| Compound | Symmetry | System | Method | CBM depth below vacuum [eV] | lab value |
|---|---|---|---|---|---|
| double perovskite Sr$_2$CrNbO$_6$ (1 0 0) | - | top layer Sr$_2$O$_2$, then CrNbO$_4$, from the bulk band edges | r²SCAN+U | 1.23 | - |
| Cu2CdSiSe4 | Pmn21 | (110) surface, ending in CdSe over CuSe, from the bulk band edges | r²SCAN | 4.01 | - |
| Y$_2$P$_4$O$_{13}$ (0 1 0) | #20 | top layer 2 O, then P$_2$O$_2$, from the bulk band edges | HSE | 2.10 | - |
| VRuAs (1 1 1) | #216 | top layer V, then Ru, from the bulk band edges | r²SCAN | 3.58 | - |
| BaAl$_4$O$_7$ (1 1 0) | #15 | top layer AlO, then O, from the bulk band edges | r²SCAN | 1.22 | - |
| Ag$_2$ZnSiO$_4$ (1 0 -1) | #7 | top layer O, then 2 O, from the bulk band edges | r²SCAN | 5.36 | - |
| SnTe (1 0 0) | #62 | top layer Sn, then Te, from the bulk band edges | r²SCAN+rVV10 | 4.03 | SnTe (Fm-3m): electron affinity = 4.2 eV (8e+20 carriers per cm³, from Al-Al2O3-SnTe junction, tunnelling) |
| CaReO$_4$Cl·2H$_2$O (0 0 1) | #63 | top layer O, then CaReO$_2$Cl, from the bulk band edges | r²SCAN | 3.77 | - |
| SnP2O3Cl8 | P-1 | (100) surface, ending in Cl over Cl and Cl, from the bulk band edges | HSE | 3.16 | - |
| SnSe$_2$ (0001) | #166 | top layer Se, then Sn, from the bulk band edges | r²SCAN+rVV10 | 5.70 | SnSe2 (P-3m1): electron affinity = 5.18 eV (n-type) |
| PtP$_2$O$_6$F$_2$ (10-13) | #147 | top layer F, then half a plane of O, P (out of PtP$_2$), half a plane of O, F, O, half a plane of O, PtP (out of PtP$_2$), half a plane of O, F, O, O and 2 O, from the bulk band edges | r²SCAN+rVV10 | 4.86 | - |
| Ni2W(CN)8 | I4/mcm | (211) surface, ending in C over N, C and C, from the bulk band edges | r²SCAN | 4.78 | - |